Calculated properties

According to PET-OMat-S (machine-learned potential), Ta2MoGe2Si4 in C2 has a ΔEf of -0.34 eV per atom.
According to rVV10, C6H14P4O4Te2 in P-1 (+1.2% biaxial strain parallel to (001)) has a directional harmonic mean hole mass ⟨1/mh*⟩⁻¹ of 2.234 m0, a strain energy per atom of 0.252 meV atom⁻¹ and a direction-averaged in-plane stress σip (positive for tension) of 0.246 GPa.
At the SevenNet-0 (machine-learned potential) level, Li2 Sn1 Te3 in Cm (Cm ordering) shows a volume of 32.7 Å3/atom.
At the MACE-MPA-0 (machine-learned potential) level, Mo5 V2 in C2/m shows a GH of 99.69 GPa, a Young's modulus (Voigt–Reuss–Hill average) of 268.6 GPa, a Poisson's ratio (Voigt–Reuss–Hill average) of 0.347, a longitudinal wave velocity of the polycrystalline aggregate of 6.831 km s⁻¹, a polycrystalline transverse sound velocity of 3.305 km s⁻¹ and an elastic Debye temperature θD of 447.2 K.